First-principles data

r2SCAN meta-GGA run on V_O near the HfO2/Ge(001) interface, 0.4 Å into the amorphous HfO2 from interface 1, the upper (001) face of Ge against HfO2, total charge 0, reaction: the O vacancy + H2 → 2 H on its cations (remark: one path at one site in one model; the bonds that change differ from those named; not checked against measurements) finished: initial-state energy, EIS, with the lone neutral site and H2 in the gas phase as the energy zero = 0.04 eV, energy of the transition state with respect to the neutral site plus free H2 = 1.39 eV, energy change from the isolated neutral site and gaseous H2 to the final state = -0.43 eV
r²SCAN+rVV10 run on oxygen vacancy near the interface of (0001)-oriented GaN with Al2SiO5, 2.4 Å into the amorphous Al2SiO5 from interface 1, the Ga face, (0001), of GaN against Al2SiO5, total charge 0, reaction: Si-Si + H2 → Si-H + H-Si (remark: one path at one site in one model; the reactants have a lower arrangement; not checked against measurements) finished: initial-state energy, EIS, with the lone neutral site and H2 in the gas phase as the energy zero = 1.03 eV